Simulation summary

- FO7Ta3(100) slab (Cmmm): DFT-r2SCAN E_surf 0.90 J m-2
- NbPdSi (Pnma), (210) surface: DFT-r2SCAN work function φ 4.66 eV
- Cu5Li2O14Si4 (P-1): Boltzmann equation in r2SCAN+U relative contribution of phonon coherences to the lattice thermal conductivity at room temperature (BTE, r2SCAN+U) 13.16 %, mean fractional phonon linewidth ⟨Γ/ω⟩ at room temperature from r²SCAN+U 2.7 %
- Fe3Ga2Mn3 (Pmmm): DFT-r2SCAN D_calc 7.50 g/cm3, signed distance to the hull of all other phases (positive above) 35 meV atom⁻¹, crystal binding energy relative to isolated atoms 3.78 eV atom⁻¹, density of states at the Fermi energy 0.40 per eV per atom
- PdPt4 (Immm): DFT-PBEsol incompressibility 274 GPa
- F6MgNi2 (P-31m): r2SCAN+U modulus of rigidity 51 GPa, E-modulus 131 GPa
- zinc-blende AlAs (F-43m): HSEsol calculated direct band gap 2.90 eV, calculated electronic band gap E_g with SOC included 1.88 eV, D_calc 3.75 g/cm3, signed distance to the hull of all other phases (positive above) -606 meV atom⁻¹; vs experiment: smallest direct gap 3.02 eV (300 K), band gap 2.2 eV (0 K), density 3.76 g/cm³ (cubic, 300 K)
- Hf7TiO16 (P1), temperature: 300: DFT-HSE06 c-axis lattice thermal conductivity at room temperature from the Boltzmann transport equation with HSE06 3.32 W/m-K
- Ca4Ti3O10 (Pbca): r2SCAN+U+rVV10 calculated direct band gap 3.05 eV
- Na2SeO4 (P21/c): r2SCAN+rVV10 net magnetization 0.00 μB/atom
- Hf6N2O(2-1-11) slab (P-31m): DFT-r2SCAN work function φ 3.84 eV
- Sc4Th(130) slab (Cmmm): DFT-r2SCAN work function φ 3.31 eV
- BNb2 (I4/m): DFT-r2SCAN volume per atom 13.7 Å^3/atom
- Bi3O6Sr (R-3): r2SCAN+rVV10 width of the photon-energy interval showing hyperbolic behaviour 0.96 eV, metric chroma (C*) 3, L* 49, CIELAB red–green component 2, b* component in CIE L*a*b* color space 2, integrated solar absorptance A_sol of an optically flat surface 77 %
- CeO8U3 (Cmmm): DFT-HSE06 (remark: the magnetic order is undecided) maximum local moment m_max 1.67 Bohr magnetons, μ_0M 0.43 T, magnetic energy difference ΔE = E_other − E_FM (lowest-energy other order) 0.0 meV per magnetic atom
- Mn2PdS4 (Fd-3m): DFT-r2SCAN net magnetization 0.87 μB/atom
- Gd2HgS4 (Fd-3m): DFT-HSE06 calculated direct band gap 1.17 eV, calculated electronic band gap E_g with SOC included 1.12 eV
- Cu2ZnSiTe2S2 (C2): perturbation theory (r2SCAN) ε_∞ used in AMSET 8.8
- O4PbZr(101) slab (I41/a): DFT-r2SCAN E_surf 1.08 J m-2
- MgAl2S4 (Pnma), (100) surface: r2SCAN+rVV10 E_surf 0.71 J m-2
- Mg2O4Si (Fd-3m): DFT-r2SCAN high-frequency dielectric constant ε_∞ (r2SCAN) 2.90
- Ti4Zn3Al (Pmmm): DFT-PBEsol incompressibility 121 GPa
- Nb5Se8 (C2/m): DFT (LDA) incompressibility 75 GPa
- AsCd2P3Sn2 (C2): an optimally tuned hybrid (PBE-based, with a spin-orbit correction) min. direct gap minus E_g (optimally tuned hybrid DFT) 0.00 eV
- CPRu2Y (Cmcm): DFT-r2SCAN maximum phonon frequency ω_max at the Gamma point (no NAC) 913 1/cm, frequency of the lowest-lying optical mode 104 1/cm, frequency of Y vibrating in phase with its periodic images 156.4 1/cm
- AlSiTe3 (P-31m): PBEsol, harmonic lowest Γ-point optical phonon frequency (PBEsol, negative if imaginary) 60 1/cm, PBEsol wavenumber of the highest mode at q = 0 with no LO-TO correction 495 1/cm, PBEsol frequency of the softest cell-doubling mode (negative values denote imaginary modes) 15 1/cm, PBEsol frequency of the most unstable phonon mode (negative, or 0 if no mode is unstable) 0 1/cm, PBEsol highest phonon frequency ω_max 497 1/cm, PBEsol mean phonon frequency ⟨ω⟩ 169 1/cm
- Ga2Se2Te (I41md): r2SCAN with independent particles and HSE06's gap, at 589 nm double refraction at 589 nm (if that is longer than the direct-gap wavelength) 0.018, refractive index n at 589 nm (below the direct band gap) 2.78
- hexagonal DyInO3: DFT-HSE06 (remark: 4f levels left out) calculated energy gap 3.54 eV
- C2HfZr2 (C2/m): r2SCAN, at 300 K with vibrations phonon-corrected volume V at room temperature from the r2SCAN meta-GGA 15.58 Å^3/atom
- Sr2CuWO6 (I4/m): Boltzmann equation in r2SCAN+U relative contribution of phonon coherences to the lattice thermal conductivity at room temperature (BTE, r2SCAN+U) 16.89 %, mean relative phonon linewidth at room temperature (BTE, r2SCAN+U) 4.23 %
- Cu2CdSiSe4 (Pmn21): Boltzmann equation in r2SCAN+rVV10 r2SCAN BTE coherent share of κ_lat at room temperature 4.31 %, lattice thermal conductivity anisotropy ratio κ_max/κ_min at room temperature (BTE, r2SCAN) 1.46, lattice contribution to the thermal conductivity along the least conducting axis at room temperature, calculated by solving the BTE with the r²SCAN functional 2.14 W/m-K, average frequency-normalised phonon linewidth at room temperature (Boltzmann transport, r2SCAN) 3.15 %, BTE-calculated mean phonon thermal conductivity κ_ph at room temperature using the r²SCAN functional 2.77 W/m-K
- Cu2Fe5Li5O12 (C2): Boltzmann equation in r2SCAN+U (remark: without scattering by spins) r2SCAN+U Boltzmann-transport phonon thermal conductivity anisotropy factor (highest/lowest direction) at room temperature 1.56, lattice thermal conductivity along the least conductive direction at room temperature (BTE, r2SCAN+U) 4.40 W/m-K, κ_l,avg at room temperature from r²SCAN+U 5.86 W/m-K